Within DFT (PBEsol), KSrBr3 in Cmcm, #63 is found to have a S-wave velocity of the polycrystalline material of 1.295 km s⁻¹ and a θD from elastic constants of 133.3 K.
Within PET-MAD-S 1.6 (machine-learned potential), Li2Al2SeS3 in C2, #5 is found to have a S-wave velocity of the polycrystalline material of 3.112 km s⁻¹ and a θD from elastic constants of 376.1 K.
Within PET-OMat-S (machine-learned potential), Y4CoIrPd in P2/m, #10 is found to have a S-wave velocity of the polycrystalline material of 1.959 km s⁻¹ and a θD from elastic constants of 231.8 K.
Cu5NiSb2 in I4/mmm, #139 was studied in MACE-MPA-0 (machine-learned potential), where its S-wave velocity of the polycrystalline material equals 1.774 km s⁻¹ and its θD from elastic constants equals 244.8 K.
Within PET-OMat-S (machine-learned potential), Ta5Nb3Ru in Imm2, #44 is found to have a S-wave velocity of the polycrystalline material of 1.901 km s⁻¹ and a θD from elastic constants of 245.3 K.
Y3ScSb3Te in Amm2, #38 was studied in PET-OMat-S (machine-learned potential), where its S-wave velocity of the polycrystalline material equals 2.382 km s⁻¹ and its θD from elastic constants equals 257.5 K.
Within DFT (PBEsol), La2AlGaO6 in P21/c, #14 is found to have a S-wave velocity of the polycrystalline material of 3.471 km s⁻¹ and a θD from elastic constants of 515.4 K.
Zn2WO4 in C2/c was studied in DFT (PBEsol), where its S-wave velocity of the polycrystalline material equals 2.522 km s⁻¹ and its θD from elastic constants equals 354.1 K.
TiVNi2Si3Ge in C2/m, #12 was studied in MACE-MPA-0 (machine-learned potential) (remark: doubtful: it relaxed to a cell whose proportions differ from the given one's by over 8%), where its S-wave velocity of the polycrystalline material equals 3.004 km s⁻¹ and its θD from elastic constants equals 432.4 K.
Within EAM (force field), FeCo3Pt4Ni6 in Pm, #6 is found to have a S-wave velocity of the polycrystalline material of 2.059 km s⁻¹ and a θD from elastic constants of 301.1 K.
Within MACE-MPA-0 (machine-learned potential), LaScTa2O8 in P2, #3 is found to have a S-wave velocity of the polycrystalline material of 2.449 km s⁻¹ and a θD from elastic constants of 347.6 K.
Within DFT (PBEsol), InGeI3 in Cmcm is found to have a S-wave velocity of the polycrystalline material of 1.387 km s⁻¹ and a θD from elastic constants of 141.9 K.
Ni3CoPt2 in Pm, #6 was studied in EAM (force field), where its S-wave velocity of the polycrystalline material equals 1.982 km s⁻¹ and its θD from elastic constants equals 291.2 K.
Within PET-OMat-S (machine-learned potential), LaScCuNi3 in P3m1, #156 is found to have a S-wave velocity of the polycrystalline material of 1.730 km s⁻¹ and a θD from elastic constants of 225.7 K.
Sr6SeTe5 in C2/m, #12 was studied in DFT (PBEsol), where its S-wave velocity of the polycrystalline material equals 2.154 km s⁻¹ and its θD from elastic constants equals 217.6 K.
NbMnAs in P-62m, #189 was studied in DFT (PBEsol) (remark: not the ground state), where its S-wave velocity of the polycrystalline material equals 3.225 km s⁻¹ and its θD from elastic constants equals 445.1 K.
Within GFN1-xTB (tight binding), ordered AlAs0.25P0.75 in Pm-3m, #221 is found to have a S-wave velocity of the polycrystalline material of 3.504 km s⁻¹ and a θD from elastic constants of 453.6 K.
Cd4ZnSe2Te3 in Imm2, #44 was studied in DFT (PBEsol), where its S-wave velocity of the polycrystalline material equals 1.671 km s⁻¹ and its θD from elastic constants equals 179.1 K.
ScSeS in P-1, #2 was studied in DFT (PBEsol), where its S-wave velocity of the polycrystalline material equals 2.834 km s⁻¹ and its θD from elastic constants equals 343.2 K.
Within DFT (PBEsol), Fe3Co4 in I4/mmm, #139 is found to have a S-wave velocity of the polycrystalline material of 3.545 km s⁻¹ and a θD from elastic constants of 530.9 K.
Within SevenNet-0 (machine-learned potential), BaSrMg5Ag5 in Pmmm is found to have a S-wave velocity of the polycrystalline material of 1.905 km s⁻¹ and a θD from elastic constants of 218.8 K.
TaNbW4Mo10 in P4/mmm was studied in PET-OMAD-S (machine-learned potential), where its S-wave velocity of the polycrystalline material equals 2.721 km s⁻¹ and its θD from elastic constants equals 363.3 K.
Within PET-OMat-S (machine-learned potential), Sr4Pd8InGa3 in Fmm2, #42 is found to have a S-wave velocity of the polycrystalline material of 1.752 km s⁻¹ and a θD from elastic constants of 204.8 K.
Within PET-OMat-S (machine-learned potential), Fe2Co2SiGe in Pmn21, #31 is found to have a S-wave velocity of the polycrystalline material of 2.845 km s⁻¹ and a θD from elastic constants of 422.0 K.
Within hybrid DFT (HSE06), Na3LiMn2Br4Cl4 in Pm, #6 is found to have a S-wave velocity of the polycrystalline material of 1.762 km s⁻¹ and a θD from elastic constants of 196.9 K.
Hf2WAl2Ga in C2/m, #12 was studied in HISS, where its S-wave velocity of the polycrystalline material equals 3.217 km s⁻¹ and its θD from elastic constants equals 410.8 K.
CuAg3Si2S2Se4 in P1, #1 was studied in PET-OMAD-S (machine-learned potential), where its S-wave velocity of the polycrystalline material equals 1.672 km s⁻¹ and its θD from elastic constants equals 201.8 K.
Co2Pt2Ni4SiGe3 in I4mm was studied in PET-OMat-S (machine-learned potential), where its S-wave velocity of the polycrystalline material equals 2.202 km s⁻¹ and its θD from elastic constants equals 315.1 K.
Al3In2GaN2As4 in Cm was studied in PET-OMAD-S (machine-learned potential), where its S-wave velocity of the polycrystalline material equals 2.314 km s⁻¹ and its θD from elastic constants equals 286.0 K.
NiPt3Cu12 in Im-3m, #229 was studied in PET-OMat-S (machine-learned potential), where its S-wave velocity of the polycrystalline material equals 2.219 km s⁻¹ and its θD from elastic constants equals 319.4 K.
Within DFT (PBEsol), Fe2CoPtNi2 in P4mm, #99 is found to have a S-wave velocity of the polycrystalline material of 2.819 km s⁻¹ and a θD from elastic constants of 415.0 K.
Within DFT (PBEsol), SrZrSb2O8 in Cmmm is found to have a S-wave velocity of the polycrystalline material of 3.561 km s⁻¹ and a θD from elastic constants of 499.8 K.